amorphous InGaZnO4 of low density (5.53 g/cm³), O atom (bonded to 1 In, 1 Ga and 1 Zn; 2.87 Å from the defect) at an O vacancy holding one H (charge -1; as H on metal; the missing O was bonded to 2 In and 1 Ga; nearest metals In at 1.9 Å, Ga at 1.9 Å, In at 2.1 Å, Zn at 3.9 Å and Zn at 3.9 Å); LAK on r2SCAN geometries (remark: such values missed their lab check; a learned potential made the glass; metals trap two of the electrons, and in HSE06 such forms are almost never as stable as charge +1); NQCC C_Q for ¹⁷O: 4.77 MHz